Calculated properties

Task: estimate the SCAN result for the hafnium tin sulfide HfSnS4 in Pmma, #51 (remark: doubtful: it includes the strain energy of another functional's geometry).
Answer: energy difference ΔE with respect to the I-4m2 ordered configuration -1.686 meV/atom

Task: estimate the DFT-PBE result for KRbSeBr6 in P42/mmc, #131.
Answer: energy difference ΔE with respect to the I-4m2 ordered configuration -0.167 meV/atom

Q: What does LAK give for CaMgNH in C2 (remark: doubtful: it includes the strain energy of another functional's geometry)?
A: The energy difference ΔE with respect to the I-4m2 ordered configuration is -104.2 meV/atom.

Task: estimate the PET-OMAD-S (machine-learned potential) result for Al2BP3 in C2221 (C2 order).
Answer: energy difference ΔE with respect to the I-4m2 ordered configuration -76.18 meV/atom

Q: What does PBE0 give for the indium aluminum antimonide In2AlSb3 in C222, #21 (remark: doubtful: it includes the strain energy of another functional's geometry)?
A: The energy difference ΔE with respect to the I-4m2 ordered configuration is -2.903 meV/atom.

Q: What does B3LYP give for Ga3PSb2 in C222, #21 (remark: doubtful: it includes the strain energy of another functional's geometry)?
A: The energy difference ΔE with respect to the I-4m2 ordered configuration is -7.471 meV/atom.

Q: What does SCAN give for Al3PAs2 in C2221, #20 (remark: doubtful: it includes the strain energy of another functional's geometry)?
A: The energy difference ΔE with respect to the I-4m2 ordered configuration is -1.851 meV/atom.

Task: estimate the AM05 result for Zn3SeTe2 in C222, #21 (remark: doubtful: it includes the strain energy of another functional's geometry).
Answer: energy difference ΔE with respect to the I-4m2 ordered configuration -0.543 meV/atom

Task: estimate the DFT (LDA) result for the iron nickel boride FeNiB2 in I41md, #109 (remark: doubtful: it includes the strain energy of another functional's geometry).
Answer: energy difference ΔE with respect to the I-4m2 ordered configuration -8.965 meV/atom

Q: What does DFT-PBEsol give for Hg3SeTe2 in C222, #21?
A: The energy difference ΔE with respect to the I-4m2 ordered configuration is -0.099 meV/atom.

Task: estimate the RPBE+D3 result for Ga3As2Sb in F222, #22 (chemically ordered, Imm2) (remark: doubtful: it includes the strain energy of another functional's geometry).
Answer: energy difference ΔE with respect to the I-4m2 ordered configuration -0.010 meV/atom

Task: estimate the DFT-PBEsol result for In3P2Sb in C2221, #20.
Answer: energy difference ΔE with respect to the I-4m2 ordered configuration -10.34 meV/atom

Task: estimate the DFT-r2SCAN result for TiMoN in Imma (remark: doubtful: it includes the strain energy of another functional's geometry).
Answer: energy difference ΔE with respect to the I-4m2 ordered configuration -7.847 meV/atom

Task: estimate the B3LYP result for GeSc2Te4 in Cmme, #67 (remark: doubtful: it includes the strain energy of another functional's geometry).
Answer: energy difference ΔE with respect to the I-4m2 ordered configuration 9.896 meV/atom

Task: estimate the DFT-PBE result for ordered YSc0.5In0.5N2 in I4/mmm, #139.
Answer: energy difference ΔE with respect to the I-4m2 ordered configuration -0.469 meV/atom

Task: estimate the DFT (LDA) result for Ti3Pt3Ge2Si in C2221, #20 (remark: doubtful: it includes the strain energy of another functional's geometry).
Answer: energy difference ΔE with respect to the I-4m2 ordered configuration -1.390 meV/atom

Q: What does DFT-HSE06 give for YSc2InN4 in Cccm (remark: doubtful: it includes the strain energy of another functional's geometry)?
A: The energy difference ΔE with respect to the I-4m2 ordered configuration is -8.828 meV/atom.

Task: estimate the DFT-PBEsol result for Al3As2Sb in I-4m2, #119 (chemically ordered, Imm2).
Answer: energy difference ΔE with respect to the I-4m2 ordered configuration -0.002 meV/atom

Task: estimate the SevenNet-0 (machine-learned potential) result for the magnesium zinc oxide MgZn2O3 in C2221, #20.
Answer: energy difference ΔE with respect to the I-4m2 ordered configuration 0.591 meV/atom

Task: estimate the DFT-PBE result for the rubidium silver copper bromide RbAgCuBr4 in P4/nmm, #129 (remark: doubtful: it includes the strain energy of another functional's geometry).
Answer: energy difference ΔE with respect to the I-4m2 ordered configuration 25.24 meV/atom